First-principles data

suolunite (Ca2Si2O5(OH)2·H2O) by r²SCAN -> formation energy -2.4 eV/atom